First-principles data

Q: What does r²SCAN and HSE06 give for SrAgZnF6 (C2/c)?
A: The highest LO frequency of the IR-active modes is 497 cm⁻¹.

Q: What does DFT-r2SCAN give for theta-Al₂O₃?
A: The highest LO frequency of the IR-active modes is 961 cm⁻¹.

Q: What does r²SCAN+U and HSE06 give for cubic CsMnF₃?
A: The highest LO frequency of the IR-active modes is 402 cm⁻¹.

Q: What does r²SCAN+U and HSE06 give for BaBi₃Fe₃TiO₁₂ (R3)?
A: The highest LO frequency of the IR-active modes is 772 cm⁻¹.

Task: estimate the r²SCAN and r²SCAN+rVV10 result for C4H8ClLiO2 (P212121).
Answer: highest LO frequency of the IR-active modes 3117 cm⁻¹

Q: What does DFT-r2SCAN give for CuAuGa2S4 (I-4)?
A: The highest LO frequency of the IR-active modes is 389 cm⁻¹.

Task: estimate the DFT-r2SCAN result for Dy₃GaO₆ (Cmc2₁).
Answer: highest LO frequency of the IR-active modes 687 cm⁻¹

Q: What does DFT-r2SCAN give for AgScW₂O₈ (C2/c)?
A: The highest LO frequency of the IR-active modes is 912 cm⁻¹.

Q: What does r²SCAN and r²SCAN+rVV10 give for AsSe₂ (C2)?
A: The highest LO frequency of the IR-active modes is 279 cm⁻¹.

Task: estimate the r²SCAN and r²SCAN+rVV10 result for shcherbinaite (V₂O₅).
Answer: highest LO frequency of the IR-active modes 1104 cm⁻¹

Q: What does DFT-r2SCAN give for NaGeSbO₅ (C2/c)?
A: The highest LO frequency of the IR-active modes is 890 cm⁻¹.

Task: estimate the r²SCAN+U+rVV10 and HSE06 result for Mn(H₂PO₄)₂·2H₂O (P2₁/c).
Answer: highest LO frequency of the IR-active modes 3410 cm⁻¹